DFT results

Q: What does DFT-PBEsol give for a (010)-oriented slab of iron diantimonide (FeSb2) (about 13 Å thick, with As for the outermost Sb)?
A: The electron work function is 4.62 eV.

Task: estimate the DFT-PBEsol result for a neutral vacancy on the bismuth sublattice in a sheet of BiSbTe3 (20-atom cell) (remark: doubtful).
Answer: electron work function 5.15 eV

Q: What does DFT (LDA) give for the (11-20) surface of MnSiSb2 (space group P3m1) (4.0 Å film)?
A: The electron work function is 4.98 eV.

Task: estimate the RPBE result for a (110)-oriented surface of TiNbSi4 (space group F222) (8.3 Å film).
Answer: electron work function 4.01 eV